Within LDA, a neutral Ta-on-Zr antisite in HfTa2ZrSi4 (Pmm2) (32-atom cell) is found to have a DOS near E_F (about ±0.4 eV) of 0.461 states/eV per atom.
Within PBEsol, Ti substituting for Zr in HfZrCN (R3m) (1 in 7) is found to have a DOS near E_F (about ±0.4 eV) of 0.248 states/eV per atom.
Cu substituting for Ni in ScNi2 (Fd-3m) (1 in 16) was studied in LDA, where its DOS near E_F (about ±0.4 eV) equals 0.756 states/eV per atom.
Neutral V_In in InBP2 (No. 160) (calculated in a cell of 28 atoms) was studied in r2SCAN+rVV10, where its DOS near E_F (about ±0.4 eV) equals 0.158 states/eV per atom.
ordered Zr0.25Ti1.75N (No. 38) was studied in r2SCAN, where its DOS near E_F (about ±0.4 eV) equals 0.473 states/eV per atom.
Within PBEsol, ZrAl3 (Fmmm) (remark: doubtful: it relaxed to a cell whose proportions differ from the given one's by over 8%) is found to have a DOS near E_F (about ±0.4 eV) of 0.284 states/eV per atom.
A neutral H interstitial in IrO2 (P42/mnm) (24-atom cell) was studied in r2SCAN (remark: doubtful: the average over energy may be far from the value at the Fermi level itself, and can even change the other way), where its DOS near E_F (about ±0.4 eV) equals 0.439 states/eV per atom.
ordered Ba0.5Sr0.5 (No. 221) was studied in r2SCAN, where its DOS near E_F (about ±0.4 eV) equals 1.491 states/eV per atom, its modulus of rigidity (Hill average) equals 5.21 GPa, its Young's modulus (Voigt–Reuss–Hill average) equals 13.23 GPa, its alloy formation energy referenced to the Im-3m phases of strontium and barium equals 4.561 meV/atom, its ν_H equals 0.270 and its longitudinal sound speed in the polycrystalline material equals 2.315 km/s.
A neutral H interstitial in NbWMo2S8 (P1) (24-atom cell) was studied in r2SCAN+D3(BJ)-ATM (remark: doubtful), where its DOS near E_F (about ±0.4 eV) equals 0.131 states/eV per atom.
Within SCAN, Mg2AsH (No. 123) is found to have a DOS near E_F (about ±0.4 eV) of 0.043 states/eV per atom.
Within PBE, P_C in AlTi3C2 MAX phase (8.33% P doping) is found to have a DOS near E_F (about ±0.4 eV) of 0.354 states/eV per atom.
Within PBEsol, In_Si in TaSiC2 (No. 186) (1 out of 8) is found to have a DOS near E_F (about ±0.4 eV) of 0.304 states/eV per atom.
Ag_Cu in Cu (12.5% Ag doping) was studied in SCAN (remark: doubtful: the k-mesh, or the interpolation on it, may be too coarse), where its DOS near E_F (about ±0.4 eV) equals 0.312 states/eV per atom.
Zr2Hf2CN3 (No. 164) was studied in PBEsol, where its DOS near E_F (about ±0.4 eV) equals 0.262 states/eV per atom.
A neutral Si vacancy in GeSiCSn (R3m) (28-atom cell) was studied in LDA, where its DOS near E_F (about ±0.4 eV) equals 0.191 states/eV per atom.
W_Sc in CsCl-type AlSc (1 out of 16) was studied in AM05, where its DOS near E_F (about ±0.4 eV) equals 0.667 states/eV per atom.